DFT results

According to MACE-MPA-0+D3(BJ) (machine-learned potential), CdZnI3Br (P1) has a bulk modulus B0 of 8 GPa.

According to HSE06 hybrid DFT, Ti4N3 (Cmmm) (-0.75% uniaxial strain along [010]) has a theoretical VBM–CBM gap of 0.00 eV.

At the MACE-MPA-0 (machine-learned potential) level, CuGaSiO4 (Imma) (remark: without LO-TO splitting) shows a highest Γ-point phonon frequency of 831 1/cm.

At the optB88-vdW level, LaPt4Zn (P-6m2) shows a mean atomic volume of 19.0 Å3/atom.

At the r2SCAN meta-GGA level, Rb4HCl2Br (P2/m) (ε_[100] = +1%, uniaxial) shows a theoretical Eg (direct) of 4.157 eV.

At the GFN1-xTB (tight binding) level, SnGe7 (Pmm2) shows a mean atomic volume of 25.2 Å3/atom.

At the r2SCAN+rVV10 level, Hf2SSeTe2 (P3m1) shows a formation enthalpy of -1.33 eV per atom.

At the DD-RSH-CAM level, BSiSbN4 (R3) shows a theoretical Eg (direct) of 5.293 eV.

According to r2SCAN meta-GGA, Ca2Au3 (P-3m1) (in the unit cell of Ca2Cu3) has a ρλ along the c-axis of 25.08 10⁻¹⁶ Ω m².

According to DFT (PBEsol), La4As (Pm-3m) has a near-Fermi-level density of states (DOS, window half-width ≈ 0.2 eV) of 1.878 states/eV per atom, a VRH shear modulus G of 14.00 GPa, a polycrystalline Young's modulus (Hill) of 37.79 GPa, an elastic stiffness c11 of 95.69 GPa, an elastic stiffness c12 of 15.04 GPa and an elastic stiffness c44 of 5.58 GPa.

At the DD-r2SCANH level, LiSnN (P6_3mc) shows a theoretical VBM–CBM gap of 1.64 eV.

At the RPA@r2SCAN level, half-Heusler VCoGe shows a formation enthalpy of -0.36 eV per atom.